Computed values

formula & system & functional & remark & result \\
\hline
AlClI* → AlI* + Cl* on Al/Rh-terminated RhAl(110) & - & rev-vdW-DF2 & this method missed its lab check; a pose with a barely broken bond is lower; a lower path, on which other bonds change too, may exist & activation barrier from the adsorbed reactant 0.55 eV \\
reaction Rh(MeCp)(chd)* → Rh(MeCp)* + chd* on Rh(111) & chd: 1,3-cyclohexadiene & RPBE//rev-vdW-DF2 & the saddle is mainly another motion than the bond's breaking; the reactant is unbound in this method, so this means little & activation barrier from the adsorbed reactant 1.14 eV \\
Ru(CO)(a) → Ru(a) + CO(a) on the RuAl(100) surface terminated by Al & - & RPBE//rev-vdW-DF2 & - & activation barrier from the adsorbed reactant 2.17 eV \\
the reaction Ru(cymene)(chd)* → Ru(cymene)* + chd* on Ru(0001) precovered with 0.6 cymene per nm² & 1.59 nm² cell, chd: 1,3-cyclohexadiene, cymene: p-cymene & rev-vdW-DF2 & this method missed its lab check on clean surfaces' barriers; DFT didn't follow the whole path; the saddle is mainly another motion than the bond's breaking & activation barrier from the adsorbed reactant 3.75 eV; energy of the transition state relative to the gas-phase reactant 2.26 eV \\